Compound  Symmetry  Theory  E_f [eV atom⁻¹]
Pt2Ni3Cu5  C2/m  DFT (PBE)  -0.09